According to HISS, the (11-20) surface of CuO2Br [R-3m] (4.7 Å film) (remark: doubtful) has an E_vac − E_CBM of 6.22 eV.

According to DFT-HSE06, BaKSb (110) [#216] (11.5 Å film) has an E_vac − E_CBM of 2.01 eV.

According to HSE06+D3(BJ), AlGaNP (11-20) [#156] (3.5 Å film) has an E_vac − E_CBM of 2.75 eV.

At the DFT-HSE06 level, the (010) surface of MgCuInTe3 [Cm] (8.9 Å film) shows an E_vac − E_CBM of 3.49 eV.

According to vdW-DF3-opt2, calcium metagermanate perovskite (100) [#62] (8.0 Å film) has an E_vac − E_CBM of 4.63 eV.

According to HISS, AlInPSb (11-20) [#156] (8.5 Å film) has an E_vac − E_CBM of 3.63 eV.

At the HSE06+D3 level, a 2D sheet of Mo3S5Te [#8] (2 layers) (remark: doubtful) shows an E_vac − E_CBM of 3.50 eV.

At the DFT-PBEsol level, potassium manganese chloride (101) [#127] (8.1 Å film) (remark: not the ground state) shows an E_vac − E_CBM of 4.00 eV.

According to rev-vdW-DF2, a 2D sheet of SnPbTe2 [#38] (3 layers) (remark: doubtful) has an E_vac − E_CBM of 3.57 eV.

According to BLYP, MgCaSrAsSb (100) [#36] (9.0 Å film) has an E_vac − E_CBM of 2.25 eV.

At the DFT-r2SCAN level, antimony triselenide (010) [#11] (6.0 Å film) shows an E_vac − E_CBM of 4.78 eV. Experimentally, Sb2Se3 (Pnma) has an electron affinity of 4.15 eV.

According to DFT-PBEsol, CuYBaSe3 (010) [#11] (6.1 Å film) has an E_vac − E_CBM of 3.38 eV.